Compound & Space group & Functional & Result \\
\hline
tetragonal ordered HfSn0.5Ge0.5O4 & I-4m2, No. 119 & DFT-r2SCAN & mass density 7.598 g/cm³; mean distance to the closest neighbouring atom 1.883 Å; unit cell dimension a 6.726 Å; unit cell dimension c 6.533 Å; mean interatomic distance between germanium and its 4 nearest neighbouring atoms 1.756 Å; mean interatomic distance between tin and its 4 nearest neighbouring atoms 1.919 Å \\
SnPbScI7 & Cm & DFT-r2SCAN & mass density 5.123 g/cm³; mean distance to the closest neighbouring atom 3.028 Å; unit cell dimension a 14.91 Å; unit-cell parameter b 4.292 Å; unit cell dimension c 13.50 Å; lattice parameter β (conventional cell) 109.1 deg \\
CsAlH4 & F-43m & DFT-r2SCAN & mass density 2.128 g/cm³; mean distance to the closest neighbouring atom 1.910 Å; unit cell dimension a 7.998 Å; mean bond length between the Al site and its 4 nearest neighbours 1.625 Å \\
orthorhombic Nb2Pd3Pt3 & C222, No. 21 & DFT-r2SCAN & mass density 14.63 g/cm³; mean distance to the closest neighbouring atom 2.759 Å; unit cell dimension a 5.526 Å; unit-cell parameter b 8.104 Å; unit cell dimension c 5.525 Å; mean interatomic distance between palladium and its 12 nearest neighbouring atoms 2.797 Å \\